Computed values

Crystal  Space group  Case  Theory  Enthalpy of formation [eV/atom]
PtSe2  P-3m1  -  r²SCAN  -0.46
BeGeN2  #33  -  r²SCAN  -0.76
SrPd2Bi2  #11  -  r2SCAN+rVV10  -0.64
CaPtGa4  Cmcm  -  r²SCAN  -0.62
Cu2MgSiSe2S2  #31  -  r2SCAN+rVV10  -0.73
BiSb3Se6  #160  -  HSE06+D3  -0.30
Sr8Bi4OF2  #139  -  r²SCAN  -2.01
Fe2O(BO3)  #14  -  r2SCAN+U  -1.99
C2Cl4F2  #62  -  r2SCAN+D4  -0.77
Ge2As2Te5  #164  -  r2SCAN+D4  0.00
argyrodite-type Ag8SiS6  #33  -  r²SCAN  -0.29
SrCu4As2  #166  -  r²SCAN  -0.41
Co3Te8  R-3  -  r2SCAN+rVV10  -0.13
Pt6AuSb  #225  -  rev-vdW-DF2  -0.07
CaZn4Se5  #156  -  HSE06  -1.03
K4Pd(PO4)2  #2  -  r2SCAN+rVV10  -2.23
AuSiP  #160  -  rev-vdW-DF2  -0.19
ScTiO  #74  -  r²SCAN  -2.01
Na2FeF5  #15  -  r2SCAN+U  -2.85
Cu4CdZnSn2S8  #111  -  r²SCAN  -0.55
LaPtGeSi  #63  no spin  r²SCAN  -1.01
Sr2FeO4  I4/mmm  -  r²SCAN  -2.54
Bi3O2S3  C2/m  -  r²SCAN  -0.79
Ag2BeSnS4  #121  -  r²SCAN  -0.51